{"compound": "reaction Si(CH₃)(OSiH₃)₃ + H₂SO₄ → Si(CH₃)(OSiH₃)₂(OS(O)₂(OH)) + SiH₃(OH) in aqueous solution", "system": "undissociated molecules at 1 mol/L in pure water, no explicit solvent", "method": "DLPNO-CCSD(T)/CBS//B3LYP-D4 plus ωB97M-V/SMD solvation", "remark": "checked against only a few measurements", "ΔrG(25 °C) [kJ/mol]": 15.5}
{"compound": "gas-phase reaction TiCl3(OAc) → TiCl3 + OAc", "method": "PBE0-D3(BJ)", "smallest Ti-O interatomic distance to the leaving ligand in the reactant [Å]": 2.000, "longest titanium-oxygen distance to the departing ligand in the reactant [Å]": 2.093, "Wiberg-Mayer bond order to the leaving group (total)": 0.92, "q_Bader(leaving ligand) in the reactant [e]": -0.59, "unrelaxed electronic dissociation energy [kJ/mol]": 435}